## LaPdZn (P31m), Y substituting for La, 1 in 9
DFT-HSE06 results
ΔE$_{sub}$: -0.09 eV